First-principles data

non-crystalline In–Ga–Zn oxide with [In]:[Ga]:[Zn] = 1:3:2, Ga atom (bonded to 4 O; 3.41 Å from the defect) at an O vacancy (charge +2; the missing O was bonded to 1 In, 2 Ga and 1 Zn; nearest metals In at 2.1 Å, Zn at 2.3 Å, Ga at 2.4 Å, Ga at 2.4 Å and In at 2.8 Å) / r²SCAN (remark: such values missed their lab check; a learned potential made the glass) / ⁷¹Ga quadrupolar coupling constant C_Q -14.5 MHz / quadrupolar asymmetry 0.78
Si(100)-(2×1), with one H on each dimer atom, reaction Si-H* + Pt(acac)2 → Si-Pt(acac)* + Hacac (ligand exchange on a hydrogen-ended surface), 1.18 nm² cell / r²SCAN+rVV10 / Δμ$_{⊥}$ per cell after the step vs. the surface before it (positive outward, any gas product removed) 0.40 e Å
vanadium aluminum carbide [P6$_{3}$/mmc, no. 194], Os interstitial migration / r²SCAN / m_Os, lowest-energy state 0 μB / ground-state relaxation volume 17.3 Å3 / shortest Os-Al distance in the lowest-energy state 2.26 Å / shortest Os-V distance in the lowest-energy state 2.48 Å
nickel monoaluminide [Pm-3m, no. 221], Re diffusion via vacancies, substituting for Ni, as a complex with a vacant Ni site / optB86b-vdW on r²SCAN geometries (remark: not checked against measurements) / E$_{b}$(solute–vacancy), with E$_{b}$ > 0 for attraction 0.07 eV
aqueous half-reaction [Co(C$_{5}$H$_{7}$O$_{2}$)(H$_{2}$O)$_{4}$]²⁺ + e⁻ ⇌ [Co(C$_{5}$H$_{7}$O$_{2}$)(H$_{2}$O)$_{4}$]⁺, ligand, in any protonation state: acetylacetonate / ωB97M-V/SMD//B3LYP-D4 with 12 explicit outer waters (remark: the method's mean absolute error on like measurements is 0.19 V) / standard electrode potential vs SHE 1.23 V
substrate-free cubic CeO$_{2}$ film (Fm-3m fluorite phase, (100) orientation, 6 cation layers), with 1 adsorbed HF per face in a 29 Å² surface unit cell / HSE06 on r²SCAN+rVV10 geometries (remark: not checked against measurements; sensitive to the arrangement of H; the k-mesh can miss a band edge) / depth of the bulk conduction band minimum below the mean vacuum level of the two faces 4.83 eV
BaF2 [Fm-3m], fluorite-type structure, in tension along [100], other stresses relaxed / GGA-PBEsol / true stress at 1% tensile strain 0.67 GPa / true stress at 2.5% tensile strain 1.70 GPa / true stress at 5% tensile strain 3.45 GPa / true stress at 7.5% tensile strain 5.28 GPa / true stress at 10% tensile strain 7.17 GPa / true stress at 12.5% tensile strain 9.14 GPa
wurtzite GaN [P63mc], Al on Ga's site next to a vacancy of Ga, net spin 2 μB at charge -1 and 1 μB at charge -2 / HISS (remark: such values missed their lab check) / E$_{rel}$ (q = -1, from the q = -2 geometry) 0.69 eV / Huang-Rhys parameter for charge state -1, from the relaxed geometry of charge state -2 15 / ħω_eff, charge state q = -1, along the -1/-2 configuration coordinate 40 meV / E$_{rel}$ (q = -2, from the q = -1 geometry) 0.73 eV / Huang-Rhys parameter for charge state -2, from the relaxed geometry of charge state -1 15 / ħω_eff, charge state q = -2, along the -1/-2 configuration coordinate 43 meV
4H-SiC [P63mc], Cl on C's site next to Sc on Si's site, 4H polytype, charge -2, on the C site with 4 Si at 1.88 to 1.90 Å and the Si site with 4 C at 1.88 to 1.89 Å, atom: Sc with 3 C at 2.07 to 2.14 Å and 1 Cl at 2.31 Å, part of the defect / PBEsol ΔSCF on r²SCAN geometries (remark: such values missed their lab check, which had only other elements; less sure, as charge may have moved towards the hole) / Sc 2p BE shift referenced to the scandium-on-silicon defect with charge -1 -0.01 eV
a-InGaZnO$_{4}$ (6.9 OH/nm²), band of the bend of OH bonded to two Zn (the lower in wavenumber of 2 such; one mode per cell) at the reacting site before the step O-AlCl2* + H2O → O-AlCl(OH)* + HCl (earlier: AlCl3 monomer binds at O-H and loses Cl as HCl), 1.2 nm² surface cell / r²SCAN+rVV10 (remark: such values missed their lab check in r2SCAN+rVV10; one small patch, and a learned potential made the glass) / band position (harmonic approximation) 719 1/cm / harmonic vibrational frequency upon H-to-D isotopic substitution 529 1/cm
monoclinic HfO2 [P21/c], S on O's site next to Sc on Hf's site, charge +1, on the O site with 3 Hf at 2.04 to 2.14 Å, atom: Sc with 6 O at 2.02 to 2.29 Å and 1 S at 2.46 Å, part of the defect / PBEsol ΔSCF on r²SCAN geometries (remark: such values missed their lab check, which had only other elements) / Sc 2p BE shift referenced to the scandium-on-hafnium defect with charge -1 0.15 eV
reaction ZrF* → Zr* + F* on Si-terminated ZrSi$_{2}$(021) (axes c < a < b) / optB88-vdW//rev-vdW-DF2 (remark: the same calculation in rev-vdW-DF2 missed its lab check) / energy barrier for the surface reaction from the adsorbed initial state 1.68 eV
bare (100)-oriented MgO substrate, etch step CCl4(g) → CCl3 (on 2 Mg) + Cl (on 2 Mg), where the CCl3 is held only through its Cl, with no bond from its C to the surface (CCl4 breaking its C-Cl bond), cell area 1.41 nm² / rev-vdW-DF2//r²SCAN+rVV10 (remark: not checked against measurements; the saddle may be that of another motion) / forward barrier from the adsorbed state 1.59 eV / barrier height relative to the separated reactants 1.15 eV / overall energy barrier (largest rise from any state to a later one) 1.59 eV
reaction RhCl(CO)2* → RhCl(CO)* + CO* on Si-terminated MnP-type RhSi(011) (axes b < a < c) precovered with 20.2 Rh per nm², supercell area of 1.58 nm² / rev-vdW-DF2 (remark: this method missed its lab check on clean surfaces' barriers; the surface itself rearranges) / transition-state energy referenced to the vapour-phase reactant -4.67 eV
the aqueous cleavage of the Si-O bond of Si(OH)3-OSi(NH2)3 (a cluster model of silicon oxynitride) by H3PO4, 3 further explicit waters, etchant at 1 mol/L, associative path / PBE0-D3(BJ)/SMD//B3LYP-D4 (remark: this method missed its lab check) / free energy of activation ΔG$_{act}$ (25 °C, max. rise from reactants or any prior minimum) 70.2 kJ/mol / per-bond log10 TST rate (rate in s⁻¹) for 1 M etchant at T = 25 °C 0.5
ZnSe (F-43m) with Li on 6.25% of the Zn sites (1.4×10²¹ cm⁻³), periodic array of neutral dopants, at the undoped r2SCAN lattice, no spin-orbit coupling / HSE06 on r²SCAN geometries (remark: not checked against measurements) / Fermi level position below the valence band maximum of the undoped host at the same hole concentration with a jellium background 0.238 eV
gaseous NbF5(NHMe2)⁻, doublet, anion of: (dimethylamine)pentafluoroniobium / ωB97X-D3(BJ) / stockholder (Hirshfeld) charge on Nb 0.72 e / lowest net atomic charge on F from Hirshfeld population analysis -0.39 e / most positive stockholder (Hirshfeld) charge of any F atom -0.32 e / dimethylamine ligand Hirshfeld charge 0.08 e / Nb Hirshfeld spin population 0.81 / lowest Hirshfeld spin population among the fluorine atoms 0.00
solid Pd(C8H12NO4)2 (C8H12NO4 has SMILES CCC(=N)C(C(=O)OC)=C([O-])OC), molecular crystal in the P21/c structure, primitive cell of 4 formula units / PBE0-D4//rev-vdW-DF2 (remark: the same calculation in rev-vdW-DF2 missed its lab check on differences between like compounds) / vibrationless sublimation energy Δ$_{sub}$E at 0 K 178.9 kJ/mol / ΔH$_{sub}$(298 K) estimated as ΔE$_{static}$ − 2RT 174.0 kJ/mol / ΔE$_{disp}$ (D4 part of the static sublimation energy) 167.1 kJ/mol
non-crystalline In–Ga–Zn oxide with [In]:[Ga]:[Zn] = 3:2:1, O atom (neighbours Zn at 2.01 Å (which has 5 O), In at 2.11 Å (5 O), In at 2.17 Å (6 O), In at 2.26 Å (6 O)), quenched, defect-free, sample ID 6, 1 eV broadening applied, energy calibrant: measured ZnO peak / r²SCAN with half a core hole (remark: not checked against measurements; a learned potential made the glass) / O K-edge absorption cross section at the 1st of 3 peaks 0.72 Mb / σ$_{peak}$ (O K-edge, 2nd of 3 peaks) 1.17 Mb / O K-edge XAS peak height (absolute cross section, 3rd of 3 peaks) 0.54 Mb
non-crystalline In–Ga–Zn oxide with [In]:[Ga]:[Zn] = 1:2:1, Ga atom (bonded to 5 O; 3.97 Å from the defect) at interstitial H (charge -1; as H on metal; nearest metals Zn at 1.6 Å, Zn at 1.8 Å, Zn at 2.9 Å, In at 3.3 Å and Ga at 3.5 Å) / r²SCAN (remark: such values missed their lab check; a learned potential made the glass; usually not the lowest form at this charge; includes a lasting rearrangement of the glass) / ⁷¹Ga quadrupolar coupling constant C_Q -20.1 MHz / quadrupolar asymmetry 0.74
the third transition state in the aqueous cleavage of the Si-O bond of Si(OSiH3)2(O⁻)-OSiH3 (a cluster model of SiO2 in an alkali) by acid hydrolysis with H3O⁺, 3 further explicit waters, etchant at 1 mol/L, associative path; at this point: H transfer / ωB97M-V/SMD//B3LYP-D4 / Wiberg bond index of the Si–O bond to the leaving group 0.43 / intrinsic atomic orbital partial charge on the central silicon atom 1.87 e / intrinsic atomic orbital (IAO) charge of the departing oxygen -0.90 e
HZO [Pc, no. 7], Y-H pair (Y$_\text{Zr}$–H$_\text{i}$), polar orthorhombic phase, Hf and Zr in alternate (001) planes, charge +1, spin 1/2, about C1 symmetry, nucleus: O with 2 Hf at 2.08 to 2.13 Å, 1 Zr at 2.21 Å and 1 Y at 3.02 Å, 2.72 Å from the atom with the most spin / HSE (remark: a lower, rearranged state exists) / ¹⁷O HFC principal value A$_{ii}$ (lowest in magnitude) 0.19 MHz / intermediate-magnitude principal value of the ¹⁷O hyperfine tensor 0.43 MHz / largest-magnitude principal value of the ¹⁷O hyperfine tensor -23.3 MHz / A$_{iso}$^core(¹⁷O) 6.62 MHz
amorphous In-Ga mixed oxide with a molar In-to-Ga ratio of 3:1, In atom (bonded to 6 O; 3.34 Å from the defect) at interstitial H (charge -1; as a hydroxyl; nearest metals In at 2.5 Å, In at 2.6 Å, In at 2.8 Å, In at 3.0 Å and In at 3.3 Å) / HSE06 on r²SCAN geometries (remark: such values missed their lab check, which had only other elements; a learned potential made the glass; it may ionize in a larger cell; metals trap two of the electrons, and in HSE06 such forms are almost never as stable as charge +1) / C_Q (e²qQ/h) of ¹¹⁵In 122 MHz
hydroxylated Al$_{2}$O$_{3}$(0001) of the α phase, with 5.1 terminal and 5.1 bridging OH groups per nm², reaction O-H* + WF6 → O-WF5* + HF (first ligand exchange), cell area 1.37 nm² / transition-state theory on r²SCAN+rVV10 (remark: this method missed its lab check on barriers; a lower path may exist) / decadic logarithm of the unimolecular rate constant (s⁻¹) for reaction of the adsorbed complex at 400 °C 7.5